orthorhombic dicadmium stannate was studied in DFT-HSE06, where its calculated bandgap energy equals 2.1 eV. Within GW (G0W0 from r²SCAN), monoclinic CaP3 (calcium triphosphide) [C2/m] (start: r²SCAN) is found to have a calculated bandgap energy of 0.9 eV. Within r²SCAN+rVV10, rhombohedral Ag12HgS6 [R-3] is found to have a calculated bandgap energy of 0.8 eV. rhombohedral AlMgO4Sc [R3m] was studied in DFT-HSE06, where its calculated bandgap energy equals 6.1 eV.